Computed values

| Crystal | Symmetry | Method | Result |
|---|---|---|---|
| AgZr4S8 (silver zirconium sulfide) | F-43m | r2SCAN | Ag 4d orbital occupancy per atom 9.8; centre of gravity of the occupied Ag 4d states with respect to the Fermi energy -4.47 eV; Zr 4d orbital occupancy per atom 2.6; S 3p orbital occupancy per atom 4.7; centre of gravity of the occupied S 3p states with respect to the Fermi energy -4.00 eV |
| Rb2Y2HfS6 (rubidium yttrium hafnium sulfide) | C2/m | r2SCAN+rVV10 | Rb 4p orbital occupancy per atom 6.0; Rb 4p-band center vs. VBM (occupied states) -10.18 eV; Y 4d orbital occupancy per atom 1.8; Hf 5d orbital occupancy per atom 2.5; S 3p orbital occupancy per atom 4.8; S 3p-band center vs. VBM (occupied states) -1.68 eV |
| La6CoZnIn2 | R-3 | r2SCAN | La 5d orbital occupancy per atom 2.4; centre of gravity of the occupied La 5d states with respect to the Fermi energy -1.36 eV; La 4f orbital occupancy per atom 0.1; centre of gravity of the occupied La 4f states with respect to the Fermi energy -0.95 eV; Co 3d orbital occupancy per atom 7.7; centre of gravity of the occupied Co 3d states with respect to the Fermi energy -2.24 eV |
| Ba2TeBr2F | Ibam | r2SCAN+rVV10 | Br 4p orbital occupancy per atom 5.7; centre of gravity of the occupied Br 4p states with respect to the Fermi energy -3.02 eV; F 2p orbital occupancy per atom 5.7; centre of gravity of the occupied F 2p states with respect to the Fermi energy -5.12 eV |
| Li2AlO(BO3) | P2_1/c | r2SCAN | Al 3p orbital occupancy per atom 0.7; Al 3p-band center vs. VBM (occupied states) -3.44 eV; B 2p orbital occupancy per atom 1.1; B 2p-band center vs. VBM (occupied states) -4.08 eV; O 2p orbital occupancy per atom 5.2; O 2p-band center vs. VBM (occupied states) -2.32 eV |
| La2PtCu5 | Cmcm | r2SCAN | La 5d orbital occupancy per atom 2.3; centre of gravity of the occupied La 5d states with respect to the Fermi energy -2.80 eV; La 4f orbital occupancy per atom 0.2; centre of gravity of the occupied La 4f states with respect to the Fermi energy -2.26 eV; Pt 5d orbital occupancy per atom 9.0; centre of gravity of the occupied Pt 5d states with respect to the Fermi energy -3.26 eV |
| LaMg10Ag2 | Fmmm | r2SCAN | La 5d orbital occupancy per atom 3.2; centre of gravity of the occupied La 5d states with respect to the Fermi energy -1.14 eV; La 4f orbital occupancy per atom 0.1; centre of gravity of the occupied La 4f states with respect to the Fermi energy -0.88 eV; Ag 4d orbital occupancy per atom 9.9; centre of gravity of the occupied Ag 4d states with respect to the Fermi energy -5.18 eV |
| Pt5GaP (platinum gallium phosphide) | P4/mmm | r2SCAN | P 3p orbital occupancy per atom 3.5; centre of gravity of the occupied P 3p states with respect to the Fermi energy -6.52 eV |
| Sr8Rh3NbO16 (strontium rhodium niobium oxide) | I-42m | r2SCAN | Rh 4d orbital occupancy per atom 7.0; centre of gravity of the occupied Rh 4d states with respect to the Fermi energy -3.18 eV; Nb 4d orbital occupancy per atom 2.7; centre of gravity of the occupied Nb 4d states with respect to the Fermi energy -5.10 eV; O 2p orbital occupancy per atom 5.1; centre of gravity of the occupied O 2p states with respect to the Fermi energy -3.16 eV |
| LaMnSb3 (lanthanum manganese antimonide) | Pbcm | r2SCAN+rVV10 | La 5d orbital occupancy per atom 2.2; centre of gravity of the occupied La 5d states with respect to the Fermi energy -2.82 eV; La 4f orbital occupancy per atom 0.2; centre of gravity of the occupied La 4f states with respect to the Fermi energy -1.63 eV; Mn 3d orbital occupancy per atom 5.6; centre of gravity of the occupied Mn 3d states with respect to the Fermi energy -3.21 eV |
| Ba2PdAg3In4 | P-4m2 | r2SCAN | In 5s orbital occupancy per atom 1.4; centre of gravity of the occupied In 5s states with respect to the Fermi energy -5.36 eV; In 5p orbital occupancy per atom 2.4; centre of gravity of the occupied In 5p states with respect to the Fermi energy -2.15 eV |
| La-Pd-Pt-Al compound LaPdPtAl | P-6m2 | r2SCAN | La 5d orbital occupancy per atom 2.0; centre of gravity of the occupied La 5d states with respect to the Fermi energy -2.75 eV; La 4f orbital occupancy per atom 0.2; centre of gravity of the occupied La 4f states with respect to the Fermi energy -2.40 eV; Pd 4d orbital occupancy per atom 9.3; centre of gravity of the occupied Pd 4d states with respect to the Fermi energy -3.46 eV |
| Mg-Al compound Mg13Al14 | Im-3m | r2SCAN | Al 3p orbital occupancy per atom 2.6; centre of gravity of the occupied Al 3p states with respect to the Fermi energy -3.49 eV |
| Cu3Au-type ZrPt3 | - | r2SCAN | Zr 4d orbital occupancy per atom 2.9; centre of gravity of the occupied Zr 4d states with respect to the Fermi energy -4.68 eV; Pt 5d orbital occupancy per atom 9.0; centre of gravity of the occupied Pt 5d states with respect to the Fermi energy -4.49 eV |
| ZrNiPtZn | F-43m | r2SCAN | Zn 3d orbital occupancy per atom 10; centre of gravity of the occupied Zn 3d states with respect to the Fermi energy -7.30 eV |
| ScRhCu2 | I4/mmm | r2SCAN | Sc 3d orbital occupancy per atom 2.0; centre of gravity of the occupied Sc 3d states with respect to the Fermi energy -2.49 eV; Rh 4d orbital occupancy per atom 8.6; centre of gravity of the occupied Rh 4d states with respect to the Fermi energy -2.33 eV; Cu 3d orbital occupancy per atom 9.7; centre of gravity of the occupied Cu 3d states with respect to the Fermi energy -2.79 eV |
| Ra2SiSe2S2 | P2_1/m | r2SCAN+rVV10 | Si 3p orbital occupancy per atom 2.3; Se 4p orbital occupancy per atom 5.0; Se 4p-band center vs. VBM (occupied states) -1.33 eV; S 3p orbital occupancy per atom 5.0; S 3p-band center vs. VBM (occupied states) -1.75 eV |
| ZrAt2 | P2_1/m | r2SCAN+rVV10 | Zr 4d orbital occupancy per atom 3.2; Zr 4d-band center vs. VBM (occupied states) -1.98 eV; At 6p orbital occupancy per atom 5.1; At 6p-band center vs. VBM (occupied states) -3.88 eV |
| Hf3ZrN (hafnium zirconium nitride) | Immm | r2SCAN | Hf 5d orbital occupancy per atom 2.9; centre of gravity of the occupied Hf 5d states with respect to the Fermi energy -1.61 eV; Zr 4d orbital occupancy per atom 2.9; centre of gravity of the occupied Zr 4d states with respect to the Fermi energy -1.91 eV; N 2p orbital occupancy per atom 4.1; centre of gravity of the occupied N 2p states with respect to the Fermi energy -5.15 eV |
| Rb3AgCu2Cl8 (rubidium silver copper chloride) | C2/m | r2SCAN+U+rVV10 | Cl 3p orbital occupancy per atom 5.6; Cl 3p-band center vs. VBM (occupied states) -2.45 eV |
| C4H8Cl3GaO | P2_1/m | r2SCAN+rVV10 | Ga 4s orbital occupancy per atom 0.8; Ga 4s-band center vs. VBM (occupied states) -7.39 eV; Ga 4p orbital occupancy per atom 0.9; Ga 4p-band center vs. VBM (occupied states) -2.28 eV; H 1s orbital occupancy per atom 0.7; H 1s-band center vs. VBM (occupied states) -3.79 eV |
| Ni9Al3C | P4/mmm | r2SCAN | Ni 3d orbital occupancy per atom 8.8; centre of gravity of the occupied Ni 3d states with respect to the Fermi energy -2.26 eV; Al 3p orbital occupancy per atom 2.4; centre of gravity of the occupied Al 3p states with respect to the Fermi energy -4.41 eV; C 2p orbital occupancy per atom 3.5; centre of gravity of the occupied C 2p states with respect to the Fermi energy -6.64 eV |
| CdSnCl4 | P2/m | r2SCAN+rVV10 | Cd 4d orbital occupancy per atom 10; Cd 4d-band center vs. VBM (occupied states) -7.74 eV; Sn 5s orbital occupancy per atom 2.0; Sn 5s-band center vs. VBM (occupied states) -4.51 eV; Sn 5p orbital occupancy per atom 1.3; Cl 3p orbital occupancy per atom 5.5 |
| LaWO4Br | C2/m | r2SCAN | O 2p orbital occupancy per atom 4.7; O 2p-band center vs. VBM (occupied states) -3.57 eV; Br 4p orbital occupancy per atom 5.4; Br 4p-band center vs. VBM (occupied states) -1.09 eV |
| In2CrF6 (indium chromium fluoride) | P-1 | r2SCAN+U | In 5s orbital occupancy per atom 0.8; In 5s-band center vs. VBM (occupied states) -5.45 eV; In 5p orbital occupancy per atom 0.8; In 5p-band center vs. VBM (occupied states) -5.16 eV; Cr 3d orbital occupancy per atom 4.3; Cr 3d-band center vs. VBM (occupied states) -1.43 eV |
| Nb6FeSn2 | P-62m | r2SCAN | Nb 4d orbital occupancy per atom 4.3; centre of gravity of the occupied Nb 4d states with respect to the Fermi energy -2.02 eV; Fe 3d orbital occupancy per atom 6.8; centre of gravity of the occupied Fe 3d states with respect to the Fermi energy -2.24 eV; Sn 5s orbital occupancy per atom 1.2; centre of gravity of the occupied Sn 5s states with respect to the Fermi energy -8.37 eV |
| Ag2TiF6 (silver titanium fluoride) | P4_2/mnm | r2SCAN | Ag 4d orbital occupancy per atom 9.9; Ag 4d-band center vs. VBM (occupied states) -0.69 eV; Ti 3d orbital occupancy per atom 1.7; Ti 3d-band center vs. VBM (occupied states) -5.28 eV; F 2p orbital occupancy per atom 5.6; F 2p-band center vs. VBM (occupied states) -4.19 eV |
| Ca3LuSb3 | Cc | r2SCAN+rVV10 | Lu 5d orbital occupancy per atom 2.0; Lu 4f orbital occupancy per atom 14; Lu 4f-band center vs. VBM (occupied states) -5.69 eV; Sb 5s orbital occupancy per atom 1.7; Sb 5s-band center vs. VBM (occupied states) -9.00 eV; Sb 5p orbital occupancy per atom 4.6 |
| Ti-In-Bi compound Ti4InBi | Cmmm | r2SCAN | Bi 6s orbital occupancy per atom 1.6; centre of gravity of the occupied Bi 6s states with respect to the Fermi energy -12.08 eV; Bi 6p orbital occupancy per atom 3.6; centre of gravity of the occupied Bi 6p states with respect to the Fermi energy -3.91 eV |
| Ni2PdGe2 (nickel palladium germanide) | Pm | r2SCAN | Ge 4p orbital occupancy per atom 2.9; centre of gravity of the occupied Ge 4p states with respect to the Fermi energy -4.37 eV |
| V2CoPt6 | Fmmm | r2SCAN | V 3d orbital occupancy per atom 3.8; centre of gravity of the occupied V 3d states with respect to the Fermi energy -2.59 eV; Co 3d orbital occupancy per atom 7.7; centre of gravity of the occupied Co 3d states with respect to the Fermi energy -2.74 eV; Pt 5d orbital occupancy per atom 8.9; centre of gravity of the occupied Pt 5d states with respect to the Fermi energy -3.84 eV |
| Yb-Pd-Sn compound YbPdSn2 | Cmcm | r2SCAN | Yb 5d orbital occupancy per atom 1.9; centre of gravity of the occupied Yb 5d states with respect to the Fermi energy -3.84 eV; Yb 4f orbital occupancy per atom 13.8; centre of gravity of the occupied Yb 4f states with respect to the Fermi energy -0.32 eV; Pd 4d orbital occupancy per atom 9.3; centre of gravity of the occupied Pd 4d states with respect to the Fermi energy -3.67 eV |